r²SCAN+rVV10 run on LaCo2Ga5 in Immm, (100)-oriented surface, 6.0 Å film finished: work function = 4.3 eV
BLYP run on Ni4CuIn in F-43m, neutral N interstitial, 24-atom cell, from the pure elements (remark: not the ground state; doubtful: it includes the strain energy of another functional's geometry) finished: formation energy = 1.6 eV